- tetragonal BeCN2(100) slab (space group I-4m2), 8.9 Å slab: PET-MAD-S 1.6 (machine-learned potential) surface energy 0.38 J/m²
- monoclinic manganese gallium oxide(010) slab (space group C2/m), 7.5 Å slab: DFT-r2SCAN (remark: not the ground state) surface energy 1.34 J/m²
- orthorhombic BaCuSn2(001) slab (space group Cmcm), 6.9 Å slab: vdW-DF-C09 surface energy 1.01 J/m²
- rhombohedral Bi2Sb2Te3(11-20) slab (space group R-3m), 4.4 Å slab: PBEsol+D3(BJ) (remark: doubtful: it includes the strain energy of another functional's geometry) surface energy 0.58 J/m²
- trigonal RhPd(11-20) slab (space group P3m1), 6.8 Å slab: rev-vdW-DF2 (remark: doubtful: it includes the strain energy of another functional's geometry) surface energy 2.30 J/m²
- WIr2Ga (space group P4/mmm), (110) surface, 6.0 Å film: DFT-r2SCAN surface energy 2.69 J/m²
- cubic AgAuPdSn(110) slab (space group F-43m), 18.4 Å slab: BEEF-vdW (remark: doubtful: it includes the strain energy of another functional's geometry) surface energy 0.56 J/m²
- cubic PtPdCu2(110) slab (space group Fm-3m), 6.3 Å slab: r2SCAN+SOC surface energy 1.73 J/m²
- rhombohedral SnGeSeTe(010) slab (space group R3m), 8.3 Å slab: HISS (remark: doubtful: it includes the strain energy of another functional's geometry) surface energy 0.15 J/m²
- orthorhombic VW5Mo6(001) slab (space group Immm), 19.9 Å slab: DFT-r2SCAN surface energy 3.26 J/m²
- orthorhombic LiFeN(100) slab (space group Pmn21), 4.3 Å slab: DFT (LDA) (remark: doubtful: it includes the strain energy of another functional's geometry) surface energy 2.27 J/m²
- tetragonal Nb4W5(100) slab (space group I4/mmm), 4.8 Å slab: DFT-PBEsol surface energy 3.89 J/m²
- orthorhombic YTaN2O(110) slab (space group Pmc21), 6.3 Å slab: HSEsol (remark: doubtful: it includes the strain energy of another functional's geometry) surface energy 1.50 J/m²
- monoclinic Hf8C2N3(110) slab (space group C2/m), 11.0 Å slab: DFT-r2SCAN surface energy 2.34 J/m²
- Zn3In (space group Cmcm), (110) surface, 9.7 Å film: DFT-HSE06 (remark: doubtful: it includes the strain energy of another functional's geometry) surface energy 0.59 J/m²
- SrMgSn (space group Pnma), (001) surface, 4.4 Å film: PBEsol+D3(BJ) (remark: doubtful: it includes the strain energy of another functional's geometry) surface energy 1.00 J/m²